Calculated properties

## O vacancy near the interface of SiO2 on the (0001) and (000-1) faces of 4H-SiC, 0.7 Å into the amorphous SiO2 from interface 2, the C face, (000-1), of 4H-SiC against SiO2, at a site bonded to 1 C + 1 Si
HISS results
remark: one site in one model; the same calculation in HSE06 missed its lab check
effective correlation energy U (charge 0): 4.69 eV

## missing N atom near the SiO2-on-Si3N4 interface, 1.8 Å into the amorphous Si3N4 from interface 1, at a site bonded to 3 Si
HSE06 hybrid DFT results
remark: one site in one model; the defect moves or rebonds away from this site; this method missed its lab check
effective correlation energy U (charge 0): -0.13 eV

## near-interface V_O at the 4H-SiC(0001)/Al2O3 interface, 3.4 Å into the amorphous Al2O3 from interface 1, the Si face, (0001), of 4H-SiC against Al2O3, at a site bonded to 3 Al
HISS results
remark: one site in one model; includes a wider rearrangement of the stack; not converged with the cell's size; a lower structure may be missing; the same calculation in HSE06 missed its lab check
effective correlation energy U (charge +1): -2.34 eV

## an O vacancy near the interface of Al2O3 on GaN(0001), 3.8 Å into the amorphous Al2O3 from interface 2, the N face, (000-1), of GaN against Al2O3, at a site bonded to 4 Al
HISS results
remark: one site in one model; not converged with the cell's size; a lower structure may be missing; the same calculation in HSE06 missed its lab check
effective correlation energy U (charge +1): -0.32 eV

## interstitial H near the interface of ZrO2/SiO2 on Si(001), 1.0 Å into the Si from interface 1, the upper (001) face of Si against SiO2, bonded to 2 Si at charge +1, bonded to 1 Zr at charge -1
TASK results
remark: one site in one model; a lower state of another sort isn't counted; its depth differs with its charge; the same calculation in HSE06 missed its lab check
effective correlation energy U (charge 0): -2.42 eV

## interstitial O in amorphous In-Ga-Zn oxide (In:Ga:Zn = 1:1:2), at a site where it rests at charge 0 as a peroxide ion, with O bonded to Zn at 1.96 Å, In at 2.16 Å, and O bonded to Zn at 2.00 Å, Zn at 2.25 Å
DD-PBE0 results
remark: a learned potential made the glass; not checked against measurements, and a related check on crystals missed; a single hole may be bound too weakly; one site in one model
effective correlation energy U: -1.02 eV

## vacant O site near the boundary between non-crystalline SiO2 and non-crystalline InGaZnO4, 0.7 Å into the amorphous InGaZnO4 from interface 2, at a site bonded to 1 In + 1 Si + 1 Zn
TASK results
remark: one site in one model; a lower structure may be missing; the same calculation in HSE06 missed its lab check
effective correlation energy U (charge +1): -0.64 eV

## self-trapped holes (a peroxide at charge +2) in amorphous In-Ga oxide (In:Ga = 1:5), on atoms within a few Å of an O site at the top of the valence band, originally bonded to Ga at 1.84 Å, Ga at 1.89 Å, Ga at 1.95 Å
HISS results
remark: a learned potential made the glass; not checked against measurements, and a related check on crystals missed; a single hole may be bound too weakly; one site in one model
effective correlation energy U: -1.13 eV

## N_O in amorphous Ga-Zn oxide (Ga:Zn = 2:1), at an O site originally bonded to Ga at 1.83 Å, Ga at 1.94 Å, Zn at 2.09 Å
HSE06 (relaxed in HSE06) results
remark: a learned potential made the glass; not checked against measurements, and a related check on crystals missed; one site in one model; includes a lasting rearrangement of the glass
effective correlation energy U: 0.33 eV

## interstitial O near the interface of amorphous Al2O3 on amorphous InGa3Zn2O8, 0.9 Å into the amorphous InGa3Zn2O8 from interface 2, bonded to 1 Al + 1 Ga + 1 O at charge +2, bonded to 1 Ga + 1 In + 1 Zn at charge -2
HSE06 hybrid DFT results
remark: one site in one model; this method missed its lab check
effective correlation energy U (charge +1): -0.29 eV

## O interstitial in amorphous Ga-Zn-O (Ga:Zn = 5:1), at a site where it rests at charge 0 as a peroxide ion, with O bonded to Ga at 1.90 Å, and O bonded to Ga at 1.92 Å, Ga at 2.01 Å
HSE06 hybrid DFT results
remark: a learned potential made the glass; not checked against measurements, and a related check on crystals missed; a single hole may be bound too weakly; one site in one model
effective correlation energy U: -0.78 eV

## N_O in amorphous In-Zn oxide (In:Zn = 1:2), at an O site originally bonded to Zn at 1.96 Å, In at 2.22 Å, In at 2.23 Å, In at 2.26 Å
HSE06 hybrid DFT results
remark: a learned potential made the glass; not checked against measurements, and a related check on crystals missed; a single hole may be bound too weakly; one site in one model
effective correlation energy U: -0.03 eV

## N_O in amorphous In-Zn oxide (In:Zn = 1:3), at an O site originally bonded to Zn at 1.95 Å, Zn at 1.98 Å, Zn at 2.01 Å, In at 2.22 Å
r2SCAN meta-GGA results
remark: a learned potential made the glass; not checked against measurements, and a related check on crystals missed; a single hole may be bound too weakly; one site in one model; the holes would rather be in the valence band
effective correlation energy U: 0.33 eV

## O vacancy near the interface of orthorhombic Hf0.5Zr0.5O2(100) on amorphous SiO2, 0.3 Å into the orthorhombic Hf0.5Zr0.5O2 from interface 2, at a site bonded to 1 Hf + 1 Si + 1 Zr
HSE06 hybrid DFT results
remark: one site in one model; this method missed its lab check
effective correlation energy U (charge -1): 0.35 eV

## an interstitial O2 molecule in amorphous Ga-Zn oxide (Ga:Zn = 1:1), at a site beside a void where it rests at charge 0 as a triplet O2 molecule, with O bonded to no metal, and O bonded to no metal
DD-PBE0 results
remark: a learned potential made the glass; not checked against measurements, and a related check on crystals missed; one site in one model
effective correlation energy U: 0.08 eV

## interstitial H near the interface of Al2O3 on Si(001), 0.2 Å into the Si from interface 2, the lower (001) face of Si against Al2O3, bonded to 1 O at charge +1, bonded to 1 Si at charge -1
TASK results
remark: one site in one model; not converged with the cell's size; its depth differs with its charge; the same calculation in HSE06 missed its lab check
effective correlation energy U (charge 0): -0.79 eV

## self-trapped-hole peroxide state (q = +2) in a-In-Ga-Zn-O with In:Ga:Zn = 1:3:6, on atoms within a few Å of an O site at the top of the valence band, originally bonded to Zn at 1.95 Å, Zn at 1.96 Å, Zn at 2.04 Å, Zn at 2.06 Å
HSE06 (relaxed in HSE06) results
remark: a learned potential made the glass; not checked against measurements, and a related check on crystals missed; one site in one model
effective correlation energy U: -0.56 eV

## interstitial oxygen in low-density amorphous InGaZnO4 (4.75 g/cm³), at a site where it rests at charge 0 as a peroxide ion, with O bonded to Ga at 1.94 Å, Zn at 2.21 Å, and O bonded to Ga at 2.05 Å, In at 2.21 Å
HSE06 (relaxed in HSE06) results
remark: a learned potential made the glass; not checked against measurements, and a related check on crystals missed; one site in one model; includes a lasting rearrangement of the glass
effective correlation energy U: -0.21 eV

## a-InGaZnO (In:Ga:Zn = 4:1:1) with one O atom replaced by N, at an O site originally bonded to In at 2.14 Å, In at 2.18 Å, In at 2.24 Å, In at 2.40 Å
HSE06 hybrid DFT results
remark: a learned potential made the glass; not checked against measurements, and a related check on crystals missed; a single hole may be bound too weakly; one site in one model
effective correlation energy U: 0.01 eV

## a Ge vacancy near the interface of SiO2 on Si0.75Ge0.25(001) strained to Si, 6.3 Å into the Si0.75Ge0.25 from interface 1, at a site bonded to 1 Ge + 3 Si
TASK results
remark: one site in one model; a nearby site is lower; a lower state of another sort isn't counted; not converged with the cell's size; the same calculation in HSE06 missed its lab check
effective correlation energy U (charge -1): 0.46 eV

## near-interface Si dangling bond with two Si and one Ge back-bonds at SiO2 on Si-strained Si0.5Ge0.5(001), 0.8 Å into the Si0.5Ge0.5 from interface 2
TASK results
remark: one site in one model; the same calculation in HSE06 failed its lab check on Si and SiC
effective correlation energy U (charge 0): 0.98 eV

## defect of charge +2 consisting of holes self-trapped as a peroxide in non-crystalline Ga2O3, on atoms within a few Å of an O site at the top of the valence band, originally bonded to Ga at 1.80 Å, Ga at 1.87 Å, Ga at 2.13 Å
HSE06 hybrid DFT results
remark: a learned potential made the glass; not checked against measurements, and a related check on crystals missed; a single hole may be bound too weakly; one site in one model
effective correlation energy U: -1.03 eV

## self-trapped-hole peroxide state (q = +2) in a-In-Ga-Zn-O with In:Ga:Zn = 1:1:4, on atoms within a few Å of an O site at the top of the valence band, originally bonded to Zn at 1.93 Å, Zn at 1.98 Å, Zn at 2.00 Å, Zn at 2.04 Å
DD-PBE0 results
remark: a learned potential made the glass; not checked against measurements, and a related check on crystals missed; a single hole may be bound too weakly; one site in one model; a lower form of another sort isn't counted
effective correlation energy U: -0.81 eV

## self-trapped-hole peroxide state (q = +2) in a-In-Ga-Zn-O with In:Ga:Zn = 2:3:1, on atoms within a few Å of an O site at the top of the valence band, originally bonded to Zn at 1.90 Å, Zn at 1.92 Å, In at 2.07 Å
r2SCAN meta-GGA results
remark: a learned potential made the glass; not checked against measurements, and a related check on crystals missed; a single hole may be bound too weakly; one site in one model; the holes would rather be in the valence band
effective correlation energy U: -0.17 eV

## a-InGaZnO (In:Ga:Zn = 3:1:2) with one O atom replaced by N, at an O site originally bonded to Ga at 1.88 Å, Zn at 1.98 Å, In at 2.11 Å, In at 2.27 Å
HISS results
remark: a learned potential made the glass; not checked against measurements, and a related check on crystals missed; a single hole may be bound too weakly; one site in one model; may include the glass's own relaxation; a lower form of another sort isn't counted
effective correlation energy U: -0.96 eV

## near-interface H interstitial in the m-HfO2(001)/a-SiO2 stack, 1.5 Å into the amorphous SiO2 from interface 1, bonded to 1 O at charge +1, bonded to 1 Si at charge -1
TASK results
remark: one site in one model; the H stays a proton, with its electrons on the stack's own atoms; the same calculation in HSE06 missed its lab check
effective correlation energy U (charge 0): -2.82 eV

## vacant O site near the boundary between non-crystalline HfO2 and non-crystalline Al2O3, 1.7 Å into the amorphous HfO2 from interface 2, at a site bonded to 1 Al + 2 Hf
HISS results
remark: one site in one model; includes a wider rearrangement of the stack; the carrier is trapped on other atoms nearby; not converged with the cell's size; the same calculation in HSE06 missed its lab check
effective correlation energy U (charge 0): -0.09 eV

## Si dangling bond (backed by three Si) near the interface of HfO2/SiO2 on Si(001) (model 2), 0.6 Å into the Si from interface 4, the lower (001) face of Si against SiO2
HSE06 hybrid DFT results
remark: one site in one model; this method failed its lab check
effective correlation energy U (charge 0): 0.94 eV

## N_O in amorphous In-Ga oxide (In:Ga = 2:1), at an O site originally bonded to Ga at 1.85 Å, Ga at 1.87 Å, In at 2.30 Å
HISS results
remark: a learned potential made the glass; not checked against measurements, and a related check on crystals missed; a single hole may be bound too weakly; one site in one model; may include the glass's own relaxation
effective correlation energy U: 1.05 eV

## threefold-coordinated As with a dangling bond (bonded to three Ga) near the HfO2/GaAs(110) interface, 1.1 Å into the GaAs from interface 2, the lower (110) face of GaAs against HfO2
TASK results
remark: one site in one model; the same calculation in HSE06 failed its lab check on Si and SiC
effective correlation energy U (charge 0): 0.89 eV

## interstitial H atom close to the interface of amorphous HfO2 with single-layer WSe2, 0.3 Å into the monolayer WSe2 from interface 1, bonded to 1 O at charge +1, bonded to 1 Hf at charge -1
r²SCAN+rVV10 results
remark: one site in one model; its depth differs with its charge; the same calculation in HSE06 missed its lab check
effective correlation energy U (charge 0): -2.39 eV

## an interstitial O2 molecule in amorphous In-Ga-Zn oxide (In:Ga:Zn = 2:1:2), at a site beside a void where it rests at charge 0 as a triplet O2 molecule, with O bonded to no metal, and O bonded to Zn at 2.32 Å
DD-PBE0 results
remark: a learned potential made the glass; not checked against measurements, and a related check on crystals missed; one site in one model; includes a lasting rearrangement of the glass
effective correlation energy U: 0.10 eV